Computed values

tetragonal VRuCoGa(110) surface (space group P4mm), 6.3 Å slab
functional: PBEsol
specific surface energy: 2.05 J m-2

monoclinic lanthanum diarsenide(001) surface (space group P2$_{1}$/c), 15.2 Å slab
functional: PBEsol
EA: 3.45 eV

ScNi2Sb (space group P63/mmc), (10-10) surface, 10.9 Å film
functional: PBEsol+DMFT
max. long-lived d moment (PM state): 0.087 Bohr magnetons
maximum instantaneous local moment of a d shell: 0.976 Bohr magnetons
m*/m$_{band}$: 1.254

TiPtNiZn (space group I-4m2), neutral Pt vacancy, 32-atom cell
functional: HSEsol
remark: doubtful: the average over energy may be far from the value at the Fermi level itself, and can even change the other way
density of states N(E) averaged over approximately E$_{F}$ ± 0.4 eV: 0.297 states/eV per atom